DFT results

Formula, System, Functional, Remark, Result
amorphous InGaZnO4 of low density (5.24 g/cm³), "O atom (bonded to 1 In, 1 Ga and 1 Zn; 3.76 Å from the defect) at an O vacancy (charge 0; the missing O was bonded to 2 In and 2 Zn; nearest metals In at 1.5 Å, Zn at 2.3 Å, In at 2.3 Å, Zn at 3.3 Å and Ga at 3.4 Å)", DFT (r2SCAN), such values missed their lab check; a learned potential made the glass, NQCC C_Q for ¹⁷O 4.72 MHz; EFG tensor asymmetry 0.46
neutral hydrolysis of the Si–O bond in SiF3-OPO(OH)2 (a cluster model of phosphosilicate glass) in aqueous solution, "3 further explicit waters, in pure water, associative path", r2SCAN-D4/SMD//B3LYP-D4, this method missed its lab check; the change with temperature is unreliable, log10 of the per-bond transition state theory rate in s⁻¹ at 80 °C in pure H2O 10.2; log10 of the per-bond transition state theory rate in s⁻¹ at 160 °C in pure H2O 10.8
amorphous In2O3, "O atom (bonded to 3 In; 3.56 Å from the defect) at an O vacancy (charge +2; the missing O was bonded to 3 In; nearest metals In at 2.2 Å, In at 2.6 Å, In at 2.7 Å, In at 3.4 Å and In at 3.7 Å)", HSE06 on r2SCAN geometries, such values missed their lab check; a learned potential made the glass; includes a lasting rearrangement of the glass, NQCC C_Q for ¹⁷O 5.16 MHz
the Σ83 (735)[11-2] symmetric tilt grain boundary in fluorite NiSi2, -, r2SCAN + Landauer transport, this method missed its lab check on pure metals' clean boundaries, RA product 2.77 fΩ m²; electron reflection coefficient R (mean) 60.8 %; Landauer conductance per unit cross-sectional area 0.2195 ×10¹⁵ S/m²
amorphous Al2O3 with a surface OH density of 7.2 nm⁻², "surface O atom (bonded to Cl of the adsorbate; accepting an H bond from O; 0.3 Å below the adsorbate-free surface's top heavy atom) beside reacted ClF3 (split into ClFO (with O from the slab, with no bond to the surface) and 2 × F (on Al)), coverage 0.90 per nm²", r2SCAN ΔSCF on r2SCAN+rVV10 geometries, "its lab check passed, but had no case like this; one small patch, and a learned potential made the glass; the surface is metastable, as it has a lower form; other products may be lower; less sure, as electrons probably drifted into a level that the hole pulls down", "O 1s core-level binding energy (CLBE, from the surface's pre-adsorption vacuum level, aligned to one measured peak) 538.16 eV; oxygen 1s core-electron binding energy shift (ΔCEBE) from the same level in the substrate 2.13 eV; screening component of the substrate-referenced oxygen 1s binding-energy shift -0.13 eV"
clean Mo(110), "reaction AlMe3 → C3H8Al* + H* (by C-H scission; AlMe3 = trimethylaluminium), 1.12 nm² cell, gas at 10 Pa", transition-state theory on rev-vdW-DF2//r2SCAN+rVV10, "this method missed its lab check on sticking probabilities; a lower path may exist; a lower, reacted state exists; with estimated vibrations", "Arrhenius activation energy at 250 °C, relative to the adsorbed state 0.46 eV; log k (base 10, k in s⁻¹) for the surface reaction from the adsorbed state at 250 °C 9.2; log10 kr (reverse reaction, kr in s⁻¹) at 250 °C -1.0; log10 of the reactive sticking coefficient at 250 °C 0.0"
H⁻ production by DEA to gas-phase ZrHF2 with ZrF2 as the neutral fragment, -, PBE0-D3(BJ)//ωB97X-D3(BJ), not checked against measurements; a ground state's spin is unsure, minimum energy thermochemically required for the reaction at 0 K 2.50 eV
Ce-doped antipolar orthorhombic Pbca Hf0.5Zr0.5O2 with 6.25% of the cation sites occupied by Ce, "stress-free, one quasi-random Hf15Zr15Ce2O64 cell", DFT (LDA), not checked against measurements, relative energy with respect to the ferroelectric Pca2_1 phase -11.7 meV per formula unit
amorphous SiO2 surface with 4.1 fluorine atoms per square nanometer, "etch step (*O)SiF3 + CF4(g) → *OCF3 + SiF4(g) (CF4 breaking the last Si-O back bond; once the site has reacted with 1 HF), at the Si that starts bonded to F at 1.56, F at 1.57, F at 1.57 and O at 1.61 Å, whose 1.61 Å bond breaks, 1.45 nm² cell", transition-state theory on rev-vdW-DF2//r2SCAN+rVV10, "r2SCAN+rVV10 missed its lab check on barriers; one patch of a glass that a learned potential made; one site of one small amorphous model; the surface is metastable, as it has a lower form", log10 of the elementary-step rate per free surface site in s⁻¹ from the gas at p = 1 Torr and T = 25 °C -47.7; log10 of the elementary-step rate per free surface site in s⁻¹ from the gas at p = 1 Torr and T = 250 °C -26.6; log10 of the elementary-step rate per free surface site in s⁻¹ from the gas at p = 1 Torr and T = 600 °C -15.2; log10 of the rate constant in s⁻¹ for reaction from the adsorbed state at 25 °C -38.9
second transition state in the aqueous oxidation of the Ga-As bond of Ga(OH)2(H2O)-AsH2 (a cluster model of GaAs) by H2O2, "2 further explicit waters, etchant at 1 mol/L, multistep oxidation; at this point: Ga-O forms and Ga-As breaks", ωB97M-V/SMD//B3LYP-D4, -, Wiberg bond order (WBO) of the gallium–arsenic bond to the leaving group 0.60; intrinsic atomic orbital (IAO) charge on the Ga center 1.17 e; IAO partial charge of the leaving arsenic atom 0.83 e; Wiberg bond order (WBO) of the forming gallium–oxygen bond 0.11
hydrogen grain boundary diffusion in fcc rhodium at the Σ9 (221)[1-10] symmetric tilt GB, -, DFT (r2SCAN), this method missed its lab check, solute segregation energy from the preferred site in bulk rhodium (negative for binding) -0.34 eV
"hydroxylated monoclinic HfO2(-111) surface (2.3 terminal OH/nm², 2.3 bridging OH/nm²)", "C atom (bonded to 3 H and O; one of 3 alike) of intact adsorbed Si(nPr)(OMe)3, coverage 0.76 per nm²", r2SCAN ΔSCF on r2SCAN+rVV10 geometries, not checked against measurements, core-level C 1s binding-energy shift (relative to C bonded to 3 H and O in gaseous Si(nPr)(OMe)3) -0.82 eV; initial-state part of the C 1s shift (relative to C bonded to 3 H and O in gaseous Si(nPr)(OMe)3) 0.42 eV; final-state (screening) part of the C 1s shift (relative to C bonded to 3 H and O in gaseous Si(nPr)(OMe)3) -1.24 eV